First-principles data

a (11-20)-oriented Al2 As1 P1 surface (P3m1) (7.8 Å slab) was studied in DFT (LDA), where its ionisation energy equals 5.83 eV.